First-principles data

compound & functional & E_rel (start = 0) [eV] \\
\hline
Si: silicon with 2 As added and 3 Si removed, structure 9ec2f4 & PBEsol & -0.41 \\